Relaxed structures from a DFT study of Ru substituting for Si at the coincidence interface of C54 TiSi2(001) with Ti-terminated TiN(111)

They can include metastable forms and reference structures, such as a clean host or a free molecule. Learned potentials proposed many of the starting structures, and made any amorphous part.

A periodic cell (N57RuSi83Ti118), relaxed in r2SCAN with the first 59 atoms held:
259
Lattice="11.873 4.1324 0 2.3153 12.3972 0 -0.4881 -0.3071 22.7451" pbc="T T T"
N 1.489 0.721 18.71
N 5.993 2.881 18.668
N 3.136 3.07 18.7
N 7.623 5.269 18.695
N 4.684 5.479 18.718
N 9.222 7.666 18.739
N 3.45 8.088 18.72
N 10.833 10.036 18.676
N 7.937 10.29 18.726
N 2.166 10.709 18.737
N 12.441 12.46 18.709
N 9.554 12.662 18.678
N 6.671 12.865 18.701
N 11.152 15.067 18.676
N 10.489 5.062 18.759
N 1.853 5.725 18.753
N 12.097 7.457 18.769
N 6.315 7.886 18.763
N 5.061 10.464 18.775
Ti 6.109 4.567 19.762
Ti 10.93 11.698 19.77
Ti 0.026 -0.016 19.913
Ti 4.564 2.109 19.883
Ti 1.655 2.391 19.912
Ti 8.968 4.285 19.94
Ti 7.717 6.919 19.888
Ti 4.81 7.104 19.927
Ti 12.232 9.164 19.925
Ti 9.324 9.356 19.869
Ti 3.497 9.743 19.923
Ti 8.077 11.992 19.931
Ti 5.141 12.143 19.874
Ti 12.467 14.15 19.894
Ti 9.672 14.332 19.906
Ti 3.227 4.673 19.955
Ti 10.572 6.721 20.025
Ti 1.941 7.447 19.95
Ti 6.492 9.552 20.028
Si 1.203 1.204 22.134
Si 3.486 2.709 22.093
Si 8.522 5.519 22.101
Si 6.182 6.657 22.086
Si 1.659 9.376 22.079
Si 10.833 9.557 22.088
Si 8.543 10.79 22.101
Si 3.856 11.013 22.117
Si 8.488 13.602 22.071
Si 10.798 15.091 22.109
Si 3.765 5.577 22.229
Si 1.316 6.602 22.236
Ti 6.071 3.892 22.257
Ti 1.279 3.96 22.319
Ti 10.782 3.991 22.339
Ti 3.899 8.213 22.34
Ti 8.494 8.15 22.325
Ti 6.212 12.269 22.303
Ti 10.915 12.4 22.256
Si 10.831 6.714 22.496
Si 6.184 9.599 22.482
Ti 5.442 2.321 1.525
Ti 12.578 14.708 1.528
Si 3.107 3.733 1.631
Si 7.883 3.719 1.586
Si 5.388 5.062 1.609
Ti 7.825 6.445 1.615
Si 3.058 9.17 1.637
Ti 10.204 10.582 1.593
Si 3.087 11.952 1.623
Si 12.633 11.968 1.594
Si 5.371 13.333 1.597
Si 10.132 13.325 1.575
Ti 0.733 2.289 1.716
Si 10.149 5.087 1.683
Ti 3.075 6.443 1.687
Si 5.502 7.832 1.707
Si 10.198 7.838 1.713
Si 7.832 9.183 1.714
Si 12.521 9.189 1.677
Ti 5.418 10.606 1.702
Si 7.866 11.937 1.651
Si 5.493 3.717 3.75
Si 10.23 12.011 3.727
Si 7.737 13.361 3.724
Si 12.506 13.356 3.725
Ti 10.154 14.733 3.743
Si 0.676 0.901 3.808
Ti 3.073 2.333 3.766
Si 0.74 3.731 3.783
Si 10.263 3.707 3.763
Si 3.046 5.06 3.809
Si 7.774 5.052 3.773
Ti 5.45 6.442 3.804
Ti 10.197 6.452 3.818
Si 7.853 7.831 3.806
Si 3.106 7.855 3.789
Si 5.417 9.203 3.8
Si 10.17 9.229 3.763
Ti 3.049 10.598 3.787
Ti 7.811 10.605 3.798
Ti 12.577 10.618 3.774
Si 5.459 12.024 3.799
Ti 9.01 12.722 5.84
Si 4.348 1.728 5.873
Si 1.872 3.07 5.92
Si 6.631 3.065 5.915
Ti 9.046 4.452 5.908
Si 6.713 5.821 5.944
Si 11.461 5.799 5.915
Si 1.947 5.867 5.924
Si 4.236 7.216 5.915
Ti 1.885 8.615 5.882
Ti 6.647 8.557 5.919
Ti 11.408 8.594 5.854
Si 9.05 9.912 5.875
Si 4.28 9.98 5.92
Si 6.611 11.321 5.903
Si 11.354 11.346 5.877
Ti 4.25 12.731 5.946
Si 11.419 14.117 5.874
Ti 4.281 4.464 5.96
Si 8.989 7.163 5.953
Si 13.728 15.459 5.963
Si 11.317 7.17 7.894
Si 11.509 10.014 7.94
Si 9.155 11.275 7.893
Si 1.855 7.271 8.041
Ti 4.313 8.654 8.048
Si 6.741 9.962 8.011
Si 4.266 11.321 8.024
Ti 6.613 12.741 7.999
Si 9.068 14.056 7.993
Si 11.291 15.46 8.01
Si 1.892 1.778 8.107
Si 4.229 3.067 8.083
Ti 1.888 4.479 8.083
Si 9.051 5.824 8.107
Si 4.3 5.942 8.094
Si 6.621 7.208 8.08
Ti 9.086 8.579 8.113
Si 1.898 9.956 8.074
Ti 11.409 12.734 8.061
Ti 6.605 4.458 8.155
Ti 11.425 4.464 8.15
Si 8.062 11.945 9.824
Ti 5.601 2.393 10.082
Ti 0.472 2.958 10.111
Ti 3.251 7.22 10.127
Ti 10.362 10.493 10.111
Ru 3.059 10.68 10.113
Ti 5.602 10.718 10.108
Ti 12.458 14.957 10.121
Ti 7.7 6.328 10.16
Si 3.075 3.333 10.338
Si 7.822 3.698 10.31
Si 10.208 5.242 10.335
Si 5.679 8.136 10.309
Si 10.235 13.192 10.327
Si 1.389 0.54 10.38
Si 5.024 5.273 10.367
Si 7.907 9.435 10.398
Si 12.597 12.284 10.392
Si 1.419 5.437 10.451
Si 9.812 7.894 10.47
Si 6.152 13.154 10.542
Ti 3.62 9.646 12.435
Ti 8.044 11.919 12.355
Ti -0.052 -0.065 12.479
Ti 1.619 2.32 12.498
Ti 9.022 4.304 12.502
Ti 6.189 4.511 12.519
Ti 3.238 4.763 12.481
Ti 10.579 6.67 12.54
Ti 4.875 7.045 12.488
Ti 1.932 7.261 12.519
Ti 9.701 14.376 12.485
Ti 4.46 2.149 12.574
Ti 12.135 9.038 12.575
Ti 9.327 9.319 12.629
Ti 6.454 9.487 12.562
Ti 10.941 11.715 12.553
Ti 5.132 12.092 12.566
Ti 12.602 14.023 12.574
Ti 7.752 6.961 12.662
N 2.975 1.389 13.728
N 0.111 1.601 13.699
N 7.52 3.591 13.736
N 4.612 3.817 13.69
N 1.721 4.008 13.691
N 6.236 6.178 13.737
N 3.342 6.395 13.72
N 4.96 8.754 13.718
N 2.106 8.972 13.683
N 12.317 10.735 13.714
N 9.427 11.002 13.715
N 6.569 11.187 13.699
N 3.651 11.361 13.694
N 11.057 13.378 13.71
N 8.181 13.582 13.675
N 12.694 15.737 13.721
N 9.112 5.971 13.755
N 10.688 8.337 13.77
N 7.833 8.606 13.783
Ti 1.481 0.669 14.937
Ti 5.988 2.868 14.914
Ti 3.093 3.079 14.942
Ti 10.484 5.021 14.949
Ti 4.729 5.455 14.93
Ti 1.827 5.665 14.949
Ti 12.098 7.408 14.948
Ti 3.452 8.061 14.926
Ti 5.055 10.454 14.938
Ti 2.202 10.668 14.931
Ti 12.448 12.412 14.941
Ti 9.557 12.656 14.905
Ti 6.681 12.852 14.922
Ti 11.189 15.032 14.934
Ti 7.612 5.246 14.957
Ti 9.222 7.658 15.003
Ti 6.331 7.859 14.977
Ti 10.839 10.038 14.955
Ti 7.938 10.263 14.954
N -0.007 -0.043 16.221
N 4.485 2.134 16.191
N 1.605 2.352 16.218
N 8.997 4.317 16.221
N 6.1 4.534 16.204
N 3.216 4.747 16.211
N 10.608 6.695 16.239
N 7.721 6.922 16.247
N 4.828 7.139 16.226
N 1.957 7.355 16.213
N 12.214 9.091 16.225
N 9.323 9.316 16.239
N 6.443 9.531 16.237
N 3.571 9.739 16.221
N 10.94 11.712 16.204
N 8.055 11.936 16.208
N 5.183 12.133 16.21
N 12.569 14.101 16.208
N 9.677 14.319 16.192
Ti 2.982 1.418 17.485
Ti 0.115 1.648 17.524
Ti 7.493 3.601 17.459
Ti 4.593 3.817 17.468
Ti 1.723 4.036 17.516
Ti 9.106 5.987 17.522
Ti 6.207 6.21 17.488
Ti 3.339 6.415 17.504
Ti 10.726 8.378 17.516
Ti 7.815 8.596 17.534
Ti 4.95 8.824 17.531
Ti 2.058 9.034 17.491
Ti 12.336 10.774 17.483
Ti 9.437 10.982 17.464
Ti 6.559 11.2 17.51
Ti 3.682 11.424 17.494
Ti 11.062 13.39 17.466
Ti 8.184 13.601 17.472
Ti 12.686 15.779 17.508

A periodic cell (N57RuSi83Ti118), relaxed in r2SCAN with the first 59 atoms held:
259
Lattice="11.873 4.1324 0 2.3153 12.3972 0 -0.4881 -0.3071 22.7451" pbc="T T T"
N 1.489 0.721 18.71
N 5.993 2.881 18.668
N 3.136 3.07 18.7
N 7.623 5.269 18.695
N 4.684 5.479 18.718
N 9.222 7.666 18.739
N 3.45 8.088 18.72
N 10.833 10.036 18.676
N 7.937 10.29 18.726
N 2.166 10.709 18.737
N 12.441 12.46 18.709
N 9.554 12.662 18.678
N 6.671 12.865 18.701
N 11.152 15.067 18.676
N 10.489 5.062 18.759
N 1.853 5.725 18.753
N 12.097 7.457 18.769
N 6.315 7.886 18.763
N 5.061 10.464 18.775
Ti 6.109 4.567 19.762
Ti 10.93 11.698 19.77
Ti 0.026 -0.016 19.913
Ti 4.564 2.109 19.883
Ti 1.655 2.391 19.912
Ti 8.968 4.285 19.94
Ti 7.717 6.919 19.888
Ti 4.81 7.104 19.927
Ti 12.232 9.164 19.925
Ti 9.324 9.356 19.869
Ti 3.497 9.743 19.923
Ti 8.077 11.992 19.931
Ti 5.141 12.143 19.874
Ti 12.467 14.15 19.894
Ti 9.672 14.332 19.906
Ti 3.227 4.673 19.955
Ti 10.572 6.721 20.025
Ti 1.941 7.447 19.95
Ti 6.492 9.552 20.028
Si 1.203 1.204 22.134
Si 3.486 2.709 22.093
Si 8.522 5.519 22.101
Si 6.182 6.657 22.086
Si 1.659 9.376 22.079
Si 10.833 9.557 22.088
Si 8.543 10.79 22.101
Si 3.856 11.013 22.117
Si 8.488 13.602 22.071
Si 10.798 15.091 22.109
Si 3.765 5.577 22.229
Si 1.316 6.602 22.236
Ti 6.071 3.892 22.257
Ti 1.279 3.96 22.319
Ti 10.782 3.991 22.339
Ti 3.899 8.213 22.34
Ti 8.494 8.15 22.325
Ti 6.212 12.269 22.303
Ti 10.915 12.4 22.256
Si 10.831 6.714 22.496
Si 6.184 9.599 22.482
Ti 5.457 2.316 1.517
Ti 12.594 14.709 1.529
Si 3.12 3.728 1.622
Si 7.898 3.718 1.579
Si 5.406 5.06 1.6
Ti 7.844 6.443 1.616
Si 3.074 9.172 1.633
Ti 10.221 10.583 1.591
Si 3.104 11.955 1.619
Si 12.649 11.97 1.585
Si 5.385 13.333 1.603
Si 10.147 13.323 1.575
Ti 0.748 2.288 1.714
Si 10.17 5.093 1.687
Ti 3.091 6.444 1.673
Si 5.523 7.835 1.689
Si 10.212 7.841 1.712
Si 7.845 9.188 1.717
Si 12.54 9.183 1.681
Ti 5.434 10.612 1.704
Si 7.883 11.939 1.651
Si 5.549 3.711 3.72
Si 10.275 12.012 3.722
Si 7.782 13.354 3.72
Si 12.555 13.352 3.726
Ti 10.21 14.725 3.733
Si 0.735 0.895 3.814
Ti 3.124 2.335 3.768
Si 0.798 3.727 3.783
Si 10.302 3.709 3.758
Si 7.838 5.045 3.776
Si 3.089 5.065 3.784
Ti 5.507 6.435 3.774
Ti 10.251 6.455 3.822
Si 7.909 7.828 3.81
Si 3.15 7.853 3.764
Si 5.462 9.201 3.796
Si 10.209 9.232 3.761
Ti 3.097 10.596 3.778
Ti 7.857 10.605 3.805
Ti 12.618 10.616 3.758
Si 5.502 12.024 3.812
Ti 11.451 8.589 5.832
Ti 9.056 12.702 5.841
Si 4.396 1.736 5.884
Si 6.696 3.041 5.882
Ti 9.104 4.433 5.933
Ti 4.351 4.454 5.904
Si 6.773 5.811 5.915
Si 11.521 5.8 5.913
Si 1.994 5.86 5.875
Si 4.306 7.196 5.861
Ti 6.703 8.549 5.917
Ti 1.949 8.601 5.871
Si 9.108 9.913 5.894
Si 4.354 9.995 5.895
Si 6.658 11.315 5.916
Si 11.41 11.335 5.867
Si 11.474 14.096 5.876
Si 13.773 15.49 5.924
Si 1.947 3.048 5.953
Si 9.053 7.156 5.975
Ti 4.319 12.751 5.984
Si 11.42 7.202 7.864
Si 11.554 9.997 7.922
Si 9.191 11.276 7.946
Si 4.365 3.094 8.034
Ti 1.98 4.522 8.021
Si 4.439 5.895 8.009
Si 1.94 7.226 8.013
Si 6.702 7.198 8.042
Ti 4.4 8.6 7.973
Si 1.976 9.996 7.978
Si 6.813 9.963 8.032
Ti 6.698 12.745 7.988
Si 9.172 14.05 7.951
Ti 6.747 4.38 8.088
Ti 9.145 8.575 8.133
Si 4.308 11.358 8.096
Ti 11.504 12.699 8.054
Si 11.435 15.408 8.068
Si 1.906 1.82 8.217
Ti 11.495 4.485 8.162
Si 9.094 5.812 8.159
Si 8.079 12.05 9.865
Si 3.247 9.478 9.96
Ti 5.766 2.325 10.094
Ru 3.038 3.042 10.115
Ti 7.453 6.058 10.144
Ti 3.319 6.836 10.071
Ti 10.454 10.414 10.133
Ti 5.653 10.743 10.11
Ti 12.822 14.953 10.15
Ti 12.195 6.925 10.152
Si 8.053 3.499 10.304
Si 4.844 4.778 10.277
Si 5.603 8.178 10.327
Si 12.695 12.238 10.35
Si 10.167 5.168 10.386
Si 7.94 9.611 10.439
Si 3.452 12.145 10.368
Si 10.375 13.183 10.357
Si 1.482 5.12 10.469
Si 9.58 7.769 10.534
Si 6.004 13.21 10.505
Ti 3.558 9.78 12.424
Ti 8.039 11.897 12.375
Ti -0.094 -0.012 12.546
Ti 1.601 2.342 12.549
Ti 9.001 4.306 12.539
Ti 6.178 4.504 12.519
Ti 3.213 4.728 12.485
Ti 4.865 7.063 12.489
Ti 1.93 7.28 12.483
Ti 9.686 14.344 12.514
Ti 4.465 2.151 12.571
Ti 10.575 6.673 12.571
Ti 7.747 6.97 12.591
Ti 12.12 9.055 12.593
Ti 9.318 9.319 12.641
Ti 6.426 9.512 12.553
Ti 10.941 11.709 12.557
Ti 5.124 12.114 12.581
Ti 12.531 14.029 12.607
N 2.97 1.401 13.733
N 0.1 1.625 13.748
N 7.494 3.584 13.741
N 4.606 3.814 13.689
N 1.704 4.011 13.697
N 6.228 6.183 13.716
N 3.333 6.391 13.701
N 4.919 8.773 13.682
N 2.084 8.99 13.666
N 12.322 10.741 13.712
N 9.42 11.005 13.724
N 6.55 11.191 13.707
N 3.631 11.406 13.727
N 11.032 13.367 13.747
N 8.169 13.575 13.682
N 12.66 15.741 13.749
N 9.09 5.982 13.756
N 10.681 8.343 13.78
N 7.813 8.6 13.772
Ti 5.97 2.872 14.924
Ti 3.089 3.082 14.937
Ti 7.594 5.259 14.944
Ti 4.713 5.456 14.919
Ti 1.828 5.67 14.939
Ti 3.434 8.069 14.909
Ti 5.036 10.449 14.929
Ti 2.179 10.672 14.939
Ti 12.442 12.41 14.943
Ti 9.539 12.652 14.919
Ti 6.666 12.858 14.928
Ti 1.477 0.679 14.958
Ti 10.472 5.029 14.973
Ti 12.09 7.427 14.971
Ti 9.206 7.659 14.999
Ti 6.313 7.859 14.961
Ti 10.829 10.041 14.962
Ti 7.924 10.267 14.955
Ti 11.168 15.037 14.956
N -0.017 -0.036 16.233
N 4.478 2.137 16.199
N 1.601 2.358 16.231
N 8.982 4.322 16.227
N 6.092 4.54 16.203
N 3.212 4.752 16.212
N 10.598 6.703 16.249
N 7.708 6.928 16.24
N 4.819 7.145 16.213
N 1.952 7.359 16.214
N 12.21 9.101 16.233
N 9.315 9.317 16.239
N 6.433 9.53 16.232
N 3.562 9.741 16.219
N 10.935 11.714 16.211
N 8.046 11.932 16.214
N 5.177 12.133 16.216
N 12.56 14.102 16.219
N 9.666 14.319 16.203
Ti 2.98 1.422 17.492
Ti 0.11 1.651 17.532
Ti 7.487 3.602 17.465
Ti 4.59 3.821 17.471
Ti 1.722 4.04 17.52
Ti 9.1 5.99 17.522
Ti 6.201 6.213 17.482
Ti 3.338 6.42 17.5
Ti 10.721 8.38 17.521
Ti 7.809 8.596 17.531
Ti 4.946 8.824 17.529
Ti 2.058 9.035 17.493
Ti 12.335 10.774 17.483
Ti 9.435 10.981 17.468
Ti 6.555 11.199 17.512
Ti 3.678 11.426 17.494
Ti 11.059 13.389 17.471
Ti 8.182 13.599 17.476
Ti 12.682 15.782 17.517

A periodic cell (N57RuSi83Ti118), relaxed in r2SCAN with the first 59 atoms held:
259
Lattice="11.873 4.1324 0 2.3153 12.3972 0 -0.4881 -0.3071 22.7451" pbc="T T T"
N 1.489 0.721 18.71
N 5.993 2.881 18.668
N 3.136 3.07 18.7
N 7.623 5.269 18.695
N 4.684 5.479 18.718
N 9.222 7.666 18.739
N 3.45 8.088 18.72
N 10.833 10.036 18.676
N 7.937 10.29 18.726
N 2.166 10.709 18.737
N 12.441 12.46 18.709
N 9.554 12.662 18.678
N 6.671 12.865 18.701
N 11.152 15.067 18.676
N 10.489 5.062 18.759
N 1.853 5.725 18.753
N 12.097 7.457 18.769
N 6.315 7.886 18.763
N 5.061 10.464 18.775
Ti 6.109 4.567 19.762
Ti 10.93 11.698 19.77
Ti 0.026 -0.016 19.913
Ti 4.564 2.109 19.883
Ti 1.655 2.391 19.912
Ti 8.968 4.285 19.94
Ti 7.717 6.919 19.888
Ti 4.81 7.104 19.927
Ti 12.232 9.164 19.925
Ti 9.324 9.356 19.869
Ti 3.497 9.743 19.923
Ti 8.077 11.992 19.931
Ti 5.141 12.143 19.874
Ti 12.467 14.15 19.894
Ti 9.672 14.332 19.906
Ti 3.227 4.673 19.955
Ti 10.572 6.721 20.025
Ti 1.941 7.447 19.95
Ti 6.492 9.552 20.028
Si 1.203 1.204 22.134
Si 3.486 2.709 22.093
Si 8.522 5.519 22.101
Si 6.182 6.657 22.086
Si 1.659 9.376 22.079
Si 10.833 9.557 22.088
Si 8.543 10.79 22.101
Si 3.856 11.013 22.117
Si 8.488 13.602 22.071
Si 10.798 15.091 22.109
Si 3.765 5.577 22.229
Si 1.316 6.602 22.236
Ti 6.071 3.892 22.257
Ti 1.279 3.96 22.319
Ti 10.782 3.991 22.339
Ti 3.899 8.213 22.34
Ti 8.494 8.15 22.325
Ti 6.212 12.269 22.303
Ti 10.915 12.4 22.256
Si 10.831 6.714 22.496
Si 6.184 9.599 22.482
Ti 5.417 2.244 1.524
Ti 12.552 14.636 1.526
Si 7.855 3.639 1.589
Si 3.074 3.651 1.627
Si 5.36 4.986 1.603
Ti 7.798 6.366 1.614
Si 3.027 9.088 1.636
Ti 10.177 10.501 1.598
Si 3.059 11.877 1.621
Si 7.84 11.855 1.644
Si 12.604 11.9 1.593
Si 10.108 13.247 1.577
Si 5.347 13.256 1.595
Ti 0.703 2.211 1.716
Si 10.124 5.011 1.688
Ti 3.043 6.368 1.68
Si 5.476 7.75 1.7
Si 10.166 7.757 1.723
Si 7.8 9.098 1.71
Si 12.494 9.104 1.679
Ti 5.388 10.524 1.7
Si 5.481 3.614 3.742
Si 10.215 11.919 3.726
Si 7.726 13.258 3.724
Si 12.485 13.262 3.73
Ti 10.142 14.635 3.747
Si 0.653 0.809 3.817
Ti 3.058 2.234 3.758
Si 0.719 3.633 3.797
Si 10.244 3.61 3.764
Si 3.033 4.967 3.782
Si 7.767 4.952 3.774
Ti 5.436 6.338 3.793
Ti 10.185 6.35 3.833
Si 7.838 7.733 3.801
Si 3.085 7.754 3.786
Si 5.398 9.102 3.8
Si 10.155 9.13 3.785
Ti 3.035 10.498 3.78
Ti 7.803 10.508 3.788
Ti 12.552 10.525 3.757
Si 5.441 11.922 3.791
Si 4.321 1.584 5.871
Si 1.831 2.853 5.915
Si 6.596 2.911 5.914
Ti 4.238 4.292 5.923
Ti 9.009 4.283 5.92
Si 6.669 5.649 5.94
Si 1.876 5.659 5.867
Si 4.204 7.035 5.904
Si 8.942 7.005 5.943
Ti 6.608 8.398 5.914
Ti 11.356 8.411 5.906
Ti 1.855 8.461 5.88
Si 4.256 9.816 5.903
Si 9.012 9.804 5.88
Si 6.57 11.169 5.882
Si 11.334 11.211 5.865
Ti 4.221 12.546 5.933
Ti 8.98 12.573 5.852
Si 11.395 13.972 5.903
Si 11.436 5.653 5.953
Si 13.671 15.3 5.951
Si 1.841 7.044 7.901
Ti 1.869 4.235 8.003
Si 6.491 7.001 8.048
Ti 4.25 8.424 8.02
Si 6.672 9.824 7.99
Si 11.424 9.862 7.954
Si 9.014 11.165 7.955
Ti 6.611 12.573 7.971
Si 9.048 13.92 7.999
Si 1.971 1.497 8.108
Si 4.199 2.9 8.071
Si 4.187 5.709 8.097
Si 8.998 5.659 8.075
Si 11.289 7.064 8.079
Ti 8.993 8.448 8.051
Si 1.953 9.794 8.102
Si 4.235 11.124 8.066
Ti 11.382 12.569 8.078
Si 11.289 15.28 8.084
Ti 6.556 4.283 8.16
Ti 11.416 4.275 8.156
Si 7.875 11.863 9.922
Si 12.133 8.677 9.968
Ti 5.574 2.238 10.094
Ti 2.522 6.111 10.08
Ti 7.681 6.183 10.132
Ti 5.568 10.528 10.118
Ti 10.26 10.475 10.104
Ti 0.571 2.023 10.154
Si 5.662 7.936 10.209
Ti 12.67 14.895 10.158
Si 7.88 3.522 10.323
Si 3.134 8.725 10.307
Si 5.668 13.238 10.305
Si 2.877 3.408 10.351
Si 4.964 5.142 10.369
Si 10.084 5.152 10.358
Ru 9.886 7.669 10.371
Si 7.859 9.097 10.399
Si 3.365 11.706 10.361
Si 10.074 13.082 10.366
Si 12.444 12.233 10.452
Ti 8.083 11.954 12.404
Ti 4.435 2.157 12.515
Ti 8.986 4.325 12.544
Ti 6.184 4.526 12.508
Ti 3.275 4.789 12.508
Ti 4.829 7.107 12.451
Ti 1.974 7.43 12.518
Ti 12.21 9.137 12.456
Ti 3.558 9.858 12.501
Ti 5.129 12.138 12.529
Ti 9.675 14.377 12.505
Ti -0.083 0.021 12.553
Ti 1.639 2.383 12.585
Ti 10.617 6.696 12.56
Ti 7.743 6.998 12.616
Ti 9.346 9.313 12.583
Ti 6.43 9.522 12.558
Ti 10.937 11.742 12.577
Ti 12.543 14.092 12.642
N 2.982 1.414 13.73
N 7.498 3.607 13.75
N 4.62 3.83 13.691
N 1.729 4.068 13.679
N 9.111 6.01 13.738
N 6.22 6.22 13.69
N 3.337 6.449 13.707
N 10.739 8.387 13.722
N 4.931 8.811 13.687
N 2.092 9.058 13.723
N 12.345 10.789 13.695
N 9.429 11.006 13.713
N 6.567 11.216 13.683
N 3.651 11.466 13.747
N 11.037 13.399 13.739
N 8.166 13.609 13.683
N 0.12 1.66 13.769
N 7.84 8.63 13.767
N 12.667 15.784 13.765
Ti 5.975 2.885 14.912
Ti 3.101 3.104 14.941
Ti 7.597 5.285 14.942
Ti 4.736 5.499 14.918
Ti 1.841 5.705 14.918
Ti 3.455 8.112 14.938
Ti 10.845 10.06 14.931
Ti 7.94 10.279 14.94
Ti 5.059 10.488 14.937
Ti 9.554 12.669 14.921
Ti 6.671 12.874 14.913
Ti 1.489 0.708 14.957
Ti 10.476 5.058 14.974
Ti 12.107 7.466 14.954
Ti 9.222 7.68 14.978
Ti 6.324 7.884 14.957
Ti 2.191 10.713 14.963
Ti 12.448 12.447 14.955
Ti 11.171 15.062 14.964
N -0.012 -0.01 16.242
N 4.485 2.149 16.196
N 1.609 2.381 16.231
N 8.985 4.343 16.226
N 6.094 4.551 16.199
N 3.219 4.773 16.206
N 10.609 6.726 16.24
N 7.72 6.947 16.23
N 4.829 7.16 16.218
N 1.959 7.378 16.215
N 12.222 9.122 16.218
N 9.33 9.332 16.224
N 6.443 9.546 16.23
N 3.572 9.765 16.232
N 10.939 11.725 16.207
N 8.051 11.941 16.206
N 5.186 12.152 16.221
N 12.563 14.122 16.229
N 9.667 14.331 16.203
Ti 2.985 1.428 17.489
Ti 0.114 1.661 17.531
Ti 7.489 3.611 17.462
Ti 4.591 3.828 17.467
Ti 1.725 4.048 17.516
Ti 9.103 5.999 17.521
Ti 6.206 6.221 17.482
Ti 3.339 6.426 17.502
Ti 10.726 8.388 17.513
Ti 7.816 8.603 17.525
Ti 4.952 8.83 17.532
Ti 2.058 9.043 17.501
Ti 12.335 10.78 17.476
Ti 9.439 10.985 17.465
Ti 6.561 11.205 17.512
Ti 3.683 11.435 17.498
Ti 11.059 13.395 17.474
Ti 8.183 13.605 17.473
Ti 12.683 15.79 17.52
